We ran r2SCAN on the orthorhombic Ni₂Si (100) surface and found that its adsorption energy of whole CO2 in r2SCAN is -0.45 eV.